Calculated properties

Compound; Theory; Remark; Result
Co_Te in free-standing monolayer 2H-MoTe2; hybrid DFT (HSE06); "a hybrid suits the metal reservoir poorly; a lower bound, as the guest's own compounds aren't counted; not checked against measurements"; "neutral defect formation energy under Mo-rich conditions, with μ_Co referenced to hcp Co 2.20 eV; neutral defect formation energy under Te-rich conditions, with μ_Co referenced to hcp Co 2.70 eV"
Y_Mo+V_S defect complex in free-standing 2H-MoS2 single layer; rev-vdW-DF2; not checked against measurements; formation energy when neutral (from hcp Y, bcc Mo and α-S) 3.27 eV
Mn on Mo's site beside a vacancy of Se in free-standing monolayer 2H-MoSe2; rev-vdW-DF2; "its spin or shape changed in this method; not checked against measurements"; formation energy when neutral (from α-Mn, bcc Mo and solid Se) 3.51 eV
C-on-Se substitutional defect in unsupported monolayer 2H-WSe2 subjected to 2% equibiaxial compression; rev-vdW-DF2; "a lower bound, as the guest's own compounds aren't counted; not checked against measurements"; "charge-neutral formation energy, W-rich limit, C from graphite 2.10 eV; charge-neutral formation energy, Se-rich limit, C from graphite 2.82 eV"
Cr_S in free-standing monolayer 2H-WS2; hybrid DFT (HSE06); "a hybrid suits the metal reservoir poorly; a lower bound, as the guest's own compounds aren't counted; not checked against measurements"; "formation energy in charge state 0, W-rich conditions, with Cr in equilibrium with bcc Cr 2.29 eV; formation energy in charge state 0, S-rich conditions, with Cr in equilibrium with bcc Cr 3.67 eV"